Calculated properties

With ωB97M-V//ωB97X-D3(BJ), we obtain for the gas-phase ion-pair formation e⁻ + PhCF3 → Ph⁺ + CF3⁻ + e⁻ (parent molecule: trifluoromethylbenzene) (remark: not checked against measurements) a thermodynamic energy threshold E_thr at 0 K of 11.04 eV.

With PBE0-D3(BJ)//ωB97X-D3(BJ), we obtain for e + IrOBr4 → Br + IrOBr3+ + 2e (dissociative ionization, gas phase) (remark: not checked against measurements) a thermodynamic energy threshold E_thr at 0 K of 10.42 eV.

Calculations on e + WF5(NCO) → F + WF4(NCO)+ + 2e (dissociative ionization, gas phase) with PBE0-D3(BJ)//ωB97X-D3(BJ) (remark: not checked against measurements) yield a thermodynamic energy threshold E_thr at 0 K of 13.10 eV.

With B2GP-PLYP-D3(BJ)//ωB97X-D3(BJ), we obtain for the gas-phase dissociative electron attachment e⁻ + GeMe(NMe2) → GeMe + NMe2⁻ (remark: not checked against measurements) a thermodynamic energy threshold E_thr at 0 K of 2.89 eV.

With ωB97M-V//ωB97X-D3(BJ), we obtain for the gas-phase dissociative ionization e⁻ + CH3OO → O2 + CH3⁺ + 2 e⁻ (parent molecule: methylperoxyl radical) (remark: not checked against measurements) a thermodynamic energy threshold E_thr at 0 K of 11.09 eV.

Calculations on the gas-phase electron-impact dissociative ionization B(CF3)3 + e⁻ → B(CF3)2⁺ (rearranged) + CF3 + 2e⁻ with r²SCAN-D4//ωB97X-D3(BJ) (remark: not checked against measurements) yield a thermodynamic energy threshold E_thr at 0 K of 9.80 eV.

With r²SCAN-D4//ωB97X-D3(BJ), we obtain for the gas-phase dissociative ionization e⁻ + BCl2(dmp) → BCl2 + dmp⁺ (rearranged) + 2 e⁻ (dmp: 3-dimethylaminopropyl) (remark: not checked against measurements) a thermodynamic energy threshold E_thr at 0 K of 10.07 eV.

Calculations on the Rh⁺ + H + 2e⁻ channel of gas-phase RhH electron ionization with CCSD(T)//ωB97X-D3(BJ) (remark: not checked against measurements; an atom's spin-orbit lowering may be too small) yield a thermodynamic energy threshold E_thr at 0 K of 10.32 eV.

Calculations on ion-pair production in the gas phase (e + CrOF4 → O⁺ + CrF4⁻ + e) with PBE0-D3(BJ)//ωB97X-D3(BJ) (remark: not checked against measurements) yield a thermodynamic energy threshold E_thr at 0 K of 11.91 eV.

Calculations on the gas-phase dissociative electron attachment e⁻ + Ta(NtBu)H3 → TaH3 + NtBu⁻ with PBE0-D3(BJ)//ωB97X-D3(BJ) (remark: not checked against measurements) yield a thermodynamic energy threshold E_thr at 0 K of 6.27 eV.

Calculations on the gas-phase dissociative ionization e⁻ + GeCl(OEt) → GeCl⁺ + OEt + 2 e⁻ with PBE0-D3(BJ)//ωB97X-D3(BJ) (remark: not checked against measurements; a structure keeps a stray imaginary mode) yield a thermodynamic energy threshold E_thr at 0 K of 11.15 eV.

With PBE0-D3(BJ)//ωB97X-D3(BJ), we obtain for electron-induced heterolytic cleavage of gas-phase AuI into the Au cation and the I anion (remark: not checked against measurements; includes a large, rough spin-orbit shift) a thermodynamic energy threshold E_thr at 0 K of 8.65 eV.

Calculations on the gas-phase ion-pair formation e⁻ + Sn(tBu) → Sn⁻ + tBu⁺ + e⁻ with r²SCAN-D4//ωB97X-D3(BJ) (remark: not checked against measurements) yield a thermodynamic energy threshold E_thr at 0 K of 6.99 eV.

With ωB97M-V//ωB97X-D3(BJ), we obtain for the gas-phase dissociative electron attachment e⁻ + SnH2(NH2)2 → SnH2(NH2)⁻ + NH2 (remark: not checked against measurements) a thermodynamic energy threshold E_thr at 0 K of 1.36 eV.

Calculations on the gas-phase dissociative ionization e⁻ + SiMeF2 → SiF2 + CH3⁺ + 2 e⁻ with CCSD(T)//ωB97X-D3(BJ) (remark: not checked against measurements) yield a thermodynamic energy threshold E_thr at 0 K of 11.56 eV.

With PBE0-D3(BJ)//ωB97X-D3(BJ), we obtain for the appearance of H⁺ from gaseous GeH(OH) under electron impact (co-products: Ge(OH) + 2 e⁻) (remark: not checked against measurements) a thermodynamic energy threshold E_thr at 0 K of 16.39 eV.